FeNi₂Cu intermetallic (I4/mmm, #139)
functional: r²SCAN
optical reflectivity R at 450 nm: 67 %
optical reflectivity R at 550 nm: 66 %
optical reflectivity R at 633 nm: 67 %
optical reflectivity R at 650 nm: 66 %

Mg3ZrPd12 (P4/mmm)
functional: r²SCAN
optical reflectivity R at 450 nm: 60 %
optical reflectivity R at 550 nm: 61 %
optical reflectivity R at 633 nm: 56 %
optical reflectivity R at 650 nm: 56 %

titanium iridium sulfide (Ti₂IrS₆) (C2/m, #12)
functional: r2SCAN+rVV10
optical reflectivity R at 450 nm: 35 %
optical reflectivity R at 550 nm: 34 %
optical reflectivity R at 633 nm: 35 %
optical reflectivity R at 650 nm: 34 %

LaRuRh₂Ga₄ intermetallic (R-3m, #166)
functional: r²SCAN
optical reflectivity R at 450 nm: 44 %
optical reflectivity R at 550 nm: 46 %
optical reflectivity R at 633 nm: 48 %
optical reflectivity R at 650 nm: 49 %

copper niobium telluride (CuNb₂Te₄) (P3m1, #156)
functional: r2SCAN+rVV10
optical reflectivity R at 450 nm: 38 %
optical reflectivity R at 550 nm: 43 %
optical reflectivity R at 633 nm: 42 %
optical reflectivity R at 650 nm: 41 %

MoNiP (P-62m)
functional: r²SCAN
optical reflectivity R at 450 nm: 48 %
optical reflectivity R at 550 nm: 49 %
optical reflectivity R at 633 nm: 49 %
optical reflectivity R at 650 nm: 50 %

lanthanum magnesium nitride (La₃MgN) (Pmmm, #47)
functional: r2SCAN+rVV10
optical reflectivity R at 450 nm: 45 %
optical reflectivity R at 550 nm: 54 %
optical reflectivity R at 633 nm: 61 %
optical reflectivity R at 650 nm: 60 %

AgAu₃ intermetallic (Cmmm, #65)
functional: r²SCAN
optical reflectivity R at 450 nm: 38 %
optical reflectivity R at 550 nm: 69 %
optical reflectivity R at 633 nm: 94 %
optical reflectivity R at 650 nm: 94 %